DFT results

Sc8AsP5Te2 (Immm) by HSEsol → density of states within about 0.4 eV of the Fermi level 0.218 states/eV per atom